Calculated properties

a free-standing (101) slab of tetragonal (P42/nmc) ZrO2 with 5 cation layers (Miller indices referred to a 3.6 × 3.6 × 5.2 Å cell, 3 HCl adsorbed per 45 Å² surface cell on each side) was studied in r²SCAN+rVV10 (remark: not checked against measurements), where its mean cation–O bond length for 4-coordinate O at the surface equals 2.26 Å, its average Bader charge on surface O atoms bonded to 4 cations equals -1.34 e, its ⟨dM–OH⟩ for surface μ_3-OH equals 2.28 Å, its average Bader charge per surface OH group with 3 cation neighbors equals -0.69 e, its mean d(M–H2O) for surface H2O bonded to 1 cation equals 2.31 Å and its average Bader charge of surface H2O bonded to 1 cation equals 0.00 e. Within HSE06 on r²SCAN geometries, an O atom (bonded to 2 In and 2 Zn; 3.06 Å from the defect) at interstitial H (charge -1; as H on metal; nearest metals Ga at 1.6 Å, Zn at 2.4 Å, In at 2.7 Å, In at 3.3 Å and In at 3.3 Å) in amorphous In-Ga-Zn oxide (In:Ga:Zn = 2:1:1) (remark: such values missed their lab check; a learned potential made the glass; usually not the lowest form at this charge) is found to have a ¹⁷O quadrupolar coupling constant C_Q of 2.64 MHz. TiCl4(ads) on clean W(110) (associative (non-dissociative) adsorption at 0.88 nm⁻²) was studied in RPA@PBEsol//r²SCAN+rVV10 (remark: not checked against measurements; the RPA's k-mesh may be too coarse; at best metastable, as a reacted form is lower in r2SCAN+rVV10), where its Ead (negative values indicate attraction to the surface) equals -3.60 eV. Within transition-state theory on optB88-vdW//r²SCAN+rVV10, the reaction N-H* + MoCl5 → N-MoCl4* + HCl at a full inhibitor layer of acetic acid (bound by AcOH + NH2* → C2H3O2* + NH3; 4.3 per nm²), less one molecule per cell, on a-Si3N4 surface bearing 4.3 NH2 groups and 4.3 NH groups per nm² (10 Pa gas pressure, 1.16 nm² cell) (remark: not checked against measurements; its edge-sharing tetrahedra may be unusually reactive; one patch of a glass that a learned potential made; the by-product is still bonded; the slab has a lower form; with estimated vibrations) is found to have an EA (Arrhenius) for volatile product desorption at 400 °C of 0.48 eV and a log10 of the rate coefficient for desorption of the gaseous product in s⁻¹ at 400 °C of 12.5. Si2H6* dissociation to 2 SiH3* on Mo(110) pre-covered with 10.7 F atoms/nm² (surface cell area 1.12 nm²) was studied in r²SCAN+rVV10//rev-vdW-DF2 (remark: the same calculation in rev-vdW-DF2 missed its lab check on clean surfaces' barriers; the layer rearranges into a higher form than its reference, and a lower one may exist; an adsorbed state may be short-lived; the layer has a lower arrangement that the search missed; only an estimate, as no saddle converged; further bonds break past the saddle), where its reverse barrier referenced to the products adsorbed separately equals 3.34 eV. Within rev-vdW-DF2, the dissociation of adsorbed hfac into CF3C(O)CC(CF3)O* and H* on Cu(111) (hfac: hexafluoroacetylacetonate) (remark: this method missed its lab check) is found to have a transition-state energy relative to the adsorbed reactant of 1.15 eV. Within CCSD(T)//ωB97X-D3(BJ), the electron-induced dipolar dissociation of gaseous PO2F into F⁻ and PO2⁺ (remark: not checked against measurements) is found to have a 0 K thermochemical threshold energy of 12.50 eV. the gas-phase diatomic BaBr dissociating to Ba + Br was studied in CCSD(T)//ωB97X-D3(BJ) (remark: not checked against measurements), where its bond strength (BDE, 0 K) equals 3.92 eV. Within DD-PBE0 on HSE06 geometries, a molybdenum-on-hafnium substitution in monoclinic hafnium(IV) oxide (P21/c) (charge -2, spin 1, about C1 symmetry, nucleus: Hf with 7 O at 1.99 to 2.28 Å, 3.93 Å from the atom with the most spin) (remark: this charge is never the stable one) is found to have a ∫(ρ↑ − ρ↓) dV over the atom's Voronoi cell of 0.007 electrons. the second intermediate in the aqueous cleavage of the Si-Si bond of Si(GeH3)2(OH)-SiH3 (a cluster model of SiGe) by HF2⁻ (3 further explicit waters, etchant at 1 mol/L, associative path; at this point: with the bond broken and a new group on the center) was studied in B3LYP-D4/C-PCM, where its Si-Si bond distance (bond to the leaving group) equals 4.127 Å, its d(Si–F) of the new bond equals 1.649 Å and its angle between the newly formed bond and the leaving-group bond equals 177 degrees. Within HSE06 ΔSCF on r²SCAN+rVV10 geometries, a surface O atom (bonded to Zn and 2 In, and to Mg of the adsorbate; 1.8 Å below the adsorbate-free surface's top heavy atom) beside reacted MgCp2 (split into C5H5Mg (on O and Zn) and C5H5 (on In)) on bare amorphous InGaZnO4 (coverage 0.86 per nm²) (remark: its lab check passed, but had no case like this; one small patch, and a learned potential made the glass; other products may be lower) is found to have an O 1s BE (vs. E_vac of the adsorbate-free surface, one-point calibration to experiment) of 535.81 eV and an oxygen 1s core-electron binding energy shift (ΔCEBE) from the same level in the substrate of -0.23 eV. [Mg(H2PO4)(H2O)5]⁺(aq) = [Mg(HPO4)(H2O)5](aq) + H⁺(aq) (ligand, in any protonation state: phosphate) was studied in r²SCAN-D4/SMD//B3LYP-D4 with 12 explicit outer waters (remark: the same calculation in ωB97M-V/SMD missed its lab check; the method's mean absolute error on like measurements is 2.6 log units), where its −log₁₀ Ka (T = 25 °C) equals 2.1. the gas-phase reaction Al(CH3)2Br → Al(CH2)Br + CH4 was studied in transition-state theory on CCSD(T)//PBE0-D3(BJ) with Lindemann falloff (remark: the same calculation in ωB97M-V missed its lab check on main-group rates), where its log₁₀ of the unimolecular rate constant k_uni (s⁻¹) at 300 °C in 100 Pa of N2 equals -17.9. An O atom (bonded to 2 Si at 1.65 Å with an angle of 123°; 0.6 Å into the amorphous SiO2 from the interface) in a stack of SiO2/4H-SiC(11-20) was studied in HSE06 ΔSCF (remark: atoms' shifts narrowly missed their lab check; one small model of the interface), where its O 1s core-electron binding energy shift (ΔCEBE), with the a-SiO2 interior average set to zero equals -0.78 eV. The reaction Si2H6(g) → Si2H5* + H* (dissociative adsorption) at two bonded surface atoms (bare Si and bare Si) on Si(110) with H termination away from the reaction site (1.25 nm² surface cell) was studied in rev-vdW-DF2//r²SCAN+rVV10 (remark: r2SCAN+rVV10 missed its lab check on barriers), where its energy barrier measured from the adsorbed state equals 0.35 eV, its ΔE‡ measured from the infinitely separated reactants equals -0.13 eV, its reverse activation barrier Ea(rev) equals 2.08 eV and its overall reaction barrier, maximum energy rise from any state to a subsequent state equals 0.35 eV. the gas-phase dissociation Hf(SiMe3)Cl3 → Hf(SiMe3)Cl2 + Cl was studied in PBE0-D3(BJ)//ωB97X-D3(BJ) (remark: not checked against measurements), where its bond strength (BDE, 0 K) equals 5.49 eV. Within rev-vdW-DF2, BN (P-6m2) is found to have a d_min(B-B) of 2.510 Å, a minimum B-N distance of 1.449 Å and a d_min(N-N) of 2.510 Å. the bimolecular gas-phase exchange Pt(CH2CHCH2)2 + AlCl3 → Pt(CH2CHCH2)Cl + Al(CH2CHCH2)Cl2 was studied in ωB97X-D3(BJ), where its entropy of reaction at 298 K and 1 bar equals 44.5 J/(mol K) and its ΔZPVE from reactants to products equals -2.5 kJ/mol. An O atom (bonded to 3 Ga; 2.88 Å from the defect) at interstitial H (charge -1; as H on metal; nearest metals Ga at 1.5 Å, Ga at 3.0 Å, Ga at 3.1 Å, Ga at 3.1 Å and Ga at 3.2 Å) in amorphous Ga2O3 was studied in r²SCAN (remark: such values missed their lab check; a learned potential made the glass; usually not the lowest form at this charge), where its ¹⁷O quadrupolar coupling constant C_Q equals 6.64 MHz and its EFG asymmetry parameter η equals 0.13. the gas-phase dissociative ionization e⁻ + SiMe2(NMe2) → SiMe2⁺ + NMe2 + 2 e⁻ was studied in PBE0-D3(BJ)//ωB97X-D3(BJ) (remark: not checked against measurements), where its 0 K thermochemical threshold energy equals 10.53 eV. Within r²SCAN+rVV10 with HSE06 band edges, an interstitial tungsten atom in molybdenite (moly disulfide) (P63/mmc) (under the most favourable growth conditions for the dopant, Δμ_W = 0 eV relative to the elemental phase) (remark: a lower state may be missing; not checked against measurements) is found to have a defect formation enthalpy with the Fermi energy at midgap of 4.96 eV. Within r²SCAN, Sc-doped monoclinic Hf0.5Zr0.5O2 (P21/c) with Sc on 6.25% of cation sites and charge-compensating vacancies on 1.56% of O sites (lattice-matched to the polar phase's (111) plane under -2% biaxial strain, own minimum-energy orientation, cation disorder from a single Hf15Zr15Sc2O63 SQS) (remark: not checked against measurements; the monoclinic phase is strongly distorted) is found to have a shortest lattice parameter of the pseudocubic cell of 5.060 Å, a middle pseudocubic lattice parameter of 5.159 Å and a long-axis lattice parameter of the pseudocubic cell of 5.349 Å. the aqueous cleavage of the Ge-H bond of GeH(GeH3)2-H (a cluster model of germanium) by water (helped by NH3) (3 further explicit waters, etchant at 1 mol/L, direct path with no adduct) was studied in r²SCAN-D4/SMD//B3LYP-D4 (remark: this method missed its lab check; the change with temperature is unreliable; ωB97M-V's barriers for Ge and SiGe are far above those from measured etch rates), where its base-10 logarithm of the per-bond Eyring rate in s⁻¹ at 80 °C and an etchant concentration of 1 mol L⁻¹ equals -7.5. the gas-phase dissociation Ru(CO)4(NCMe) → Ru(CO)3(NCMe) + CO (NCMe: acetonitrile) was studied in r²SCAN-D4//ωB97X-D3(BJ) (remark: not checked against measurements), where its bond strength (BDE, 0 K) equals 1.30 eV.